DFT results

At the r²SCAN level, a neutral copper-site vacancy (V_Cu) in CuF3Tl (I4/mcm) (30-atom supercell) (remark: doubtful: the average over energy may be far from the value at the Fermi level itself, and can even change the other way) shows a near-Fermi-level density of states (DOS, window half-width ≈ 0.4 eV) of 0.314 states/eV per atom.

At the LDA level, Co2GaZr5 (I4/mcm) shows a near-Fermi-level density of states (DOS, window half-width ≈ 0.4 eV) of 1.184 states/eV per atom.

According to r²SCAN+rVV10, CeInPt4 (F-43m) has a near-Fermi-level density of states (DOS, window half-width ≈ 0.4 eV) of 1.175 states/eV per atom.

At the HSE level, an aluminum-for-gallium substitution (Al_Ga) in Cu3Ga2Y (P6/mmm) (1/12 substitution) shows a near-Fermi-level density of states (DOS, window half-width ≈ 0.4 eV) of 0.379 states/eV per atom.